Crystal	System	Theory	Remark	Result
aqueous ligand exchange reaction [MoO$_{4}$]²⁻ + C$_{2}$H$_{2}$O$_{4}$ → [MoO$_{3}$(C$_{2}$O$_{4}$)]²⁻ + H$_{2}$O	ligand, in any protonation state: oxalate	PBE0-D3(BJ)/SMD//B3LYP-D4 with no outer waters	not checked against measurements, and ωB97M-V/SMD's mean absolute error on binding constants is 8.1 log units	log10 of the equilibrium constant at 25 °C 13.0
aqueous ligand exchange reaction [TiOF$_{3}$(OH)]²⁻ + HF → [TiOF$_{4}$]²⁻ + H$_{2}$O	-	ωB97M-V/SMD//B3LYP-D4 with 12 explicit outer waters plus a DLPNO-CCSD(T) correction found without them	not checked against measurements, and ωB97M-V/SMD's mean absolute error on binding constants is 1.8 log units	log10 of the equilibrium constant at 25 °C 5.5
the aqueous equilibrium [Zr(H3SiO4)(OH)3(H2O)2] + H4SiO4 ⇌ [Zr(H3SiO4)2(OH)2(H2O)3]	ligand, in any protonation state: silicate	ωB97M-V/SMD//B3LYP-D4 with 12 explicit outer waters	not checked against measurements, and ωB97M-V/SMD's mean absolute error on binding constants is 1.8 log units	log10 of the equilibrium constant at 25 °C 1.5; standard Gibbs energy of reaction at 25 °C -8.3 kJ/mol
ligand exchange between [NbOF$_{4}$(H$_{2}$O)]⁻ and HF yielding [NbF$_{5}$(OH)]⁻ and H$_{2}$O in aqueous solution	-	DLPNO-CCSD(T)/CBS//B3LYP-D4 plus ωB97M-V/SMD solvation with no outer waters	not checked against measurements, and ωB97M-V/SMD's mean absolute error on binding constants is 8.1 log units	log10 of the equilibrium constant at 25 °C -1.9
ligand exchange between [Ge(OH)$_{5}$]⁻ and C$_{3}$H$_{4}$O$_{4}$ yielding [Ge(C$_{3}$H$_{2}$O$_{4}$)(OH)$_{3}$(H$_{2}$O)]⁻ and H$_{2}$O in aqueous solution	ligand, in any protonation state: malonate	PBE0-D3(BJ)/SMD//B3LYP-D4 with 12 explicit outer waters	not checked against measurements, and ωB97M-V/SMD's mean absolute error on binding constants is 1.8 log units	log10 of the equilibrium constant at 25 °C 5.5
aqueous equilibrium [TiCl(OH)(H2O)4]²⁺ + Cl⁻ + H⁺ ⇌ [TiCl2(H2O)4]²⁺ + H2O	-	ωB97M-V/SMD//B3LYP-D4 with 12 explicit outer waters	not checked against measurements, and ωB97M-V/SMD's mean absolute error on binding constants is 1.8 log units	log10 of the equilibrium constant at 25 °C -13.2; standard Gibbs energy of reaction at 25 °C 75.1 kJ/mol
ligand exchange between [AsO$_{2}$(OH)$_{2}$]⁻ and H$_{2}$O$_{2}$ yielding [AsO$_{2}$(HO$_{2}$)(OH)]⁻ and H$_{2}$O in aqueous solution	ligand, in any protonation state: peroxide	LC-ωPBE-D3(BJ)/SMD//B3LYP-D4 with no outer waters	not checked against measurements, and ωB97M-V/SMD's mean absolute error on binding constants is 8.1 log units	log10 of the equilibrium constant at 25 °C -2.5
reaction [Ti(OH)$_{4}$(H$_{2}$O)$_{2}$] + C$_{5}$H$_{9}$NO$_{4}$ ⇌ [Ti(C$_{5}$H$_{7}$NO$_{4}$)(OH)$_{2}$(H$_{2}$O)] + 3 H$_{2}$O in aqueous solution	ligand, in any protonation state: L-glutamate	LC-ωPBE-D3(BJ)/SMD//B3LYP-D4 with no outer waters	not checked against measurements, and ωB97M-V/SMD's mean absolute error on binding constants is 8.1 log units	log10 of the equilibrium constant at 25 °C 10.2
reaction [Ti(OH)$_{4}$(H$_{2}$O)$_{2}$] + C$_{6}$H$_{9}$NO$_{6}$ ⇌ [Ti(C$_{6}$H$_{6}$NO$_{6}$)(OH)(H$_{2}$O)] + 4 H$_{2}$O in aqueous solution	ligand, in any protonation state: nitrilotriacetate	PBE0-D3(BJ)/SMD//B3LYP-D4 with 12 explicit outer waters	not checked against measurements, and ωB97M-V/SMD's mean absolute error on binding constants is 1.8 log units; a structure keeps a stray imaginary mode	log10 of the equilibrium constant at 25 °C 17.7
reaction [Hf(OH)$_{4}$(H$_{2}$O)$_{2}$] + C$_{4}$H$_{6}$O$_{6}$ ⇌ [Hf(C$_{4}$H$_{3}$O$_{6}$)(OH)(H$_{2}$O)$_{3}$] + 2 H$_{2}$O in aqueous solution	ligand, in any protonation state: L-tartrate	LC-ωPBE-D3(BJ)/SMD//B3LYP-D4 with no outer waters	not checked against measurements, and ωB97M-V/SMD's mean absolute error on binding constants is 8.1 log units	log10 of the equilibrium constant at 25 °C 11.0
reaction [MoO$_{2}$(C$_{6}$H$_{5}$O$_{2}$)(OH)(H$_{2}$O)] + C$_{6}$H$_{6}$O$_{2}$ ⇌ [MoO$_{2}$(C$_{6}$H$_{5}$O$_{2}$)$_{2}$] + 2 H$_{2}$O in aqueous solution	ligand, in any protonation state: catecholate	r²SCAN-D4/SMD//B3LYP-D4 with no outer waters	not checked against measurements, and ωB97M-V/SMD's mean absolute error on binding constants is 8.1 log units	log10 of the equilibrium constant at 25 °C 0.2
reaction [Ti(OH)$_{4}$(H$_{2}$O)$_{2}$] + HNO$_{2}$ ⇌ [Ti(NO$_{2}$)(OH)$_{3}$(H$_{2}$O)] + 2 H$_{2}$O in aqueous solution	ligand, in any protonation state: nitrite	ωB97M-V/C-PCM//B3LYP-D4 with no outer waters	not checked against measurements, and ωB97M-V/SMD's mean absolute error on binding constants is 8.1 log units	log10 of the equilibrium constant at 25 °C 5.4
aqueous ligand exchange reaction [SiO$_{2}$(OH)$_{2}$]²⁻ + C$_{6}$H$_{8}$O$_{7}$ → [Si(C$_{6}$H$_{5}$O$_{7}$)(OH)$_{3}$]²⁻ + H$_{2}$O	ligand, in any protonation state: citrate	r²SCAN-D4/SMD//B3LYP-D4 with no outer waters	not checked against measurements, and ωB97M-V/SMD's mean absolute error on binding constants is 8.1 log units	log10 of the equilibrium constant at 25 °C 28.7
reaction [TaO(OH)$_{3}$(H$_{2}$O)$_{2}$] + C$_{2}$H$_{8}$O$_{7}$P$_{2}$ ⇌ [Ta(C$_{2}$H$_{6}$O$_{7}$P$_{2}$)(OH)$_{3}$(H$_{2}$O)] + 2 H$_{2}$O in aqueous solution	ligand, in any protonation state: 1-hydroxyethane-1,1-diphosphonate	ωB97M-V/C-PCM//B3LYP-D4 with no outer waters	not checked against measurements, and ωB97M-V/SMD's mean absolute error on binding constants is 8.1 log units	log10 of the equilibrium constant at 25 °C 18.3
the aqueous equilibrium [TiO(H2O)5]²⁺ + NH3 ⇌ [TiO(NH3)(H2O)4]²⁺ + H2O	-	ωB97M-V/SMD//B3LYP-D4 with 12 explicit outer waters	not checked against measurements, and ωB97M-V/SMD's mean absolute error on binding constants is 1.8 log units	log10 of the equilibrium constant at 25 °C 7.0; standard Gibbs energy of reaction at 25 °C -40.2 kJ/mol
aqueous equilibrium [MoO(O2)2(OH)]⁻ + H2O2 ⇌ [MoO(HO2)(O2)2(H2O)]⁻	ligand, in any protonation state: peroxide	ωB97M-V/SMD//B3LYP-D4 with no outer waters	not checked against measurements, and ωB97M-V/SMD's mean absolute error on binding constants is 8.1 log units	log10 of the equilibrium constant at 25 °C -1.2; standard Gibbs energy of reaction at 25 °C 6.7 kJ/mol
ligand exchange between [NbOF$_{3}$(OH)(H$_{2}$O)]⁻ and HF yielding [NbOF$_{4}$(H$_{2}$O)]⁻ and H$_{2}$O in aqueous solution	-	PBE0-D3(BJ)/SMD//B3LYP-D4 with 12 explicit outer waters	not checked against measurements, and ωB97M-V/SMD's mean absolute error on binding constants is 1.8 log units	log10 of the equilibrium constant at 25 °C 5.7
ligand exchange [Zr(OH)$_{4}$(H$_{2}$O)$_{2}$] + NCS⁻ + H⁺ → [Zr(NCS)(OH)$_{3}$(H$_{2}$O)$_{2}$] + H$_{2}$O in water	ligand, in any protonation state: thiocyanate	ωB97M-V/SMD//B3LYP-D4 with 12 explicit outer waters plus a DLPNO-CCSD(T) correction found without them	not checked against measurements, and ωB97M-V/SMD's mean absolute error on binding constants is 1.8 log units	log10 of the equilibrium constant at 25 °C 5.2
the aqueous equilibrium [TiO(OH)4]²⁻ + C2H4O2 ⇌ [TiO(C2H3O2)(OH)3(H2O)]²⁻	ligand, in any protonation state: acetate	ωB97M-V/SMD//B3LYP-D4 with 12 explicit outer waters	not checked against measurements, and ωB97M-V/SMD's mean absolute error on binding constants is 1.8 log units	log10 of the equilibrium constant at 25 °C 4.8; standard Gibbs energy of reaction at 25 °C -27.4 kJ/mol
[Pt(OH)$_{6}$]²⁻ + H⁺ + Cl⁻ ⇌ [PtCl(OH)$_{5}$]²⁻ + H$_{2}$O in water	-	DLPNO-CCSD(T)/CBS//B3LYP-D4 plus ωB97M-V/SMD solvation with no outer waters and a literature proton hydration energy	not checked against measurements, and ωB97M-V/SMD's mean absolute error on binding constants is 8.1 log units	log10 of the equilibrium constant at 25 °C 17.9
reaction [Ti(OH)$_{4}$(H$_{2}$O)$_{2}$] + C$_{5}$H$_{2}$F$_{6}$O$_{2}$ ⇌ [Ti(C$_{5}$HF$_{6}$O$_{2}$)(OH)$_{3}$(H$_{2}$O)] + 2 H$_{2}$O in aqueous solution	ligand, in any protonation state: hexafluoroacetylacetonate	PBE0-D3(BJ)/SMD//B3LYP-D4 with no outer waters	not checked against measurements, and ωB97M-V/SMD's mean absolute error on binding constants is 8.1 log units	log10 of the equilibrium constant at 25 °C 11.3
aqueous ligand substitution [MoO$_{2}$Cl(OH)(H$_{2}$O)$_{2}$] + H⁺ + Cl⁻ → [MoO$_{2}$Cl$_{2}$(H$_{2}$O)$_{2}$] + H$_{2}$O	-	DLPNO-CCSD(T)/CBS//B3LYP-D4 plus ωB97M-V/SMD solvation with no outer waters and a literature proton hydration energy	not checked against measurements, and ωB97M-V/SMD's mean absolute error on binding constants is 8.1 log units	log10 of the equilibrium constant at 25 °C 7.6
[Zr(OH)$_{2}$(H$_{2}$O)$_{6}$]²⁺ + C$_{2}$H$_{8}$O$_{7}$P$_{2}$ = [Zr(C$_{2}$H$_{6}$O$_{7}$P$_{2}$)(H$_{2}$O)$_{6}$]²⁺ + 2 H$_{2}$O (aqueous)	ligand, in any protonation state: 1-hydroxyethane-1,1-diphosphonate	ωB97M-V/SMD//B3LYP-D4 with 12 explicit outer waters	not checked against measurements, and ωB97M-V/SMD's mean absolute error on binding constants is 1.8 log units	log10 of the equilibrium constant at 25 °C 7.1; standard Gibbs energy of reaction at 25 °C -40.3 kJ/mol
the aqueous equilibrium [Ge(OH)5]⁻ + H2O2 ⇌ [Ge(HO2)(OH)4]⁻ + H2O	ligand, in any protonation state: peroxide	ωB97M-V/SMD//B3LYP-D4 with 12 explicit outer waters	not checked against measurements, and ωB97M-V/SMD's mean absolute error on binding constants is 1.8 log units	log10 of the equilibrium constant at 25 °C 1.8; standard Gibbs energy of reaction at 25 °C -10.0 kJ/mol
[B(OH)$_{3}$](aq) + C$_{2}$H$_{4}$O$_{2}$(aq) = [B(C$_{2}$H$_{3}$O$_{2}$)(OH)$_{2}$](aq) + H$_{2}$O	ligand, in any protonation state: acetate	ωB97M-V/SMD//B3LYP-D4 with no outer waters	not checked against measurements, and ωB97M-V/SMD's mean absolute error on binding constants is 8.1 log units	log10 of the equilibrium constant at 25 °C -5.2; standard Gibbs energy of reaction at 25 °C 29.6 kJ/mol
aqueous equilibrium [MoO3Cl]⁻ + Cl⁻ + H2O + H⁺ ⇌ [MoO2Cl2(OH)(H2O)]⁻	-	ωB97M-V/SMD//B3LYP-D4 with 12 explicit outer waters plus a DLPNO-CCSD(T) correction found without them	not checked against measurements, and ωB97M-V/SMD's mean absolute error on binding constants is 1.8 log units	log10 of the equilibrium constant at 25 °C -1.9
the aqueous equilibrium [MoCl3(OH)(H2O)2] + Cl⁻ + H⁺ ⇌ [MoCl4(H2O)2] + H2O	-	ωB97M-V/C-PCM//B3LYP-D4 with no outer waters and a literature proton hydration energy	not checked against measurements, and ωB97M-V/SMD's mean absolute error on binding constants is 8.1 log units	log10 of the equilibrium constant at 25 °C -5.4
[HfF$_{2}$(OH)$_{2}$(H$_{2}$O)$_{2}$](aq) + HF(aq) = [HfF$_{3}$(OH)(H$_{2}$O)$_{2}$](aq) + H$_{2}$O	-	PBE0-D3(BJ)/SMD//B3LYP-D4 with no outer waters	not checked against measurements, and ωB97M-V/SMD's mean absolute error on binding constants is 8.1 log units	log10 of the equilibrium constant at 25 °C 9.9
the aqueous equilibrium [As(OH)3] + C3H4O4 ⇌ [As(C3H3O4)(OH)2] + H2O	ligand, in any protonation state: malonate	ωB97M-V/SMD//B3LYP-D4 with no outer waters	not checked against measurements, and ωB97M-V/SMD's mean absolute error on binding constants is 8.1 log units	log10 of the equilibrium constant at 25 °C -1.5; standard Gibbs energy of reaction at 25 °C 8.6 kJ/mol
[Sn(OH)$_{4}$(H$_{2}$O)$_{2}$](aq) + H$_{3}$PO$_{4}$(aq) = [Sn(H$_{2}$PO$_{4}$)(OH)$_{3}$(H$_{2}$O)$_{2}$](aq) + H$_{2}$O	ligand, in any protonation state: phosphate	r²SCAN-D4/SMD//B3LYP-D4 with 12 explicit outer waters	not checked against measurements, and ωB97M-V/SMD's mean absolute error on binding constants is 1.8 log units	log10 of the equilibrium constant at 25 °C 0.8
[TaO(OH)$_{3}$(H$_{2}$O)$_{2}$](aq) + HNO$_{2}$(aq) = [Ta(NO$_{2}$)(OH)$_{4}$(H$_{2}$O)](aq) + H$_{2}$O	ligand, in any protonation state: nitrite	ωB97M-V/SMD//B3LYP-D4 with 12 explicit outer waters	not checked against measurements, and ωB97M-V/SMD's mean absolute error on binding constants is 1.8 log units	log10 of the equilibrium constant at 25 °C 3.0; standard Gibbs energy of reaction at 25 °C -17.1 kJ/mol
[TiO(HPO$_{4}$)(H$_{2}$O)$_{4}$](aq) + H$_{3}$PO$_{4}$(aq) = [TiO(H$_{2}$PO$_{4}$)$_{2}$(H$_{2}$O)$_{3}$](aq) + H$_{2}$O	ligand, in any protonation state: phosphate	ωB97M-V/C-PCM//B3LYP-D4 with no outer waters	not checked against measurements, and ωB97M-V/SMD's mean absolute error on binding constants is 8.1 log units	log10 of the equilibrium constant at 25 °C 12.3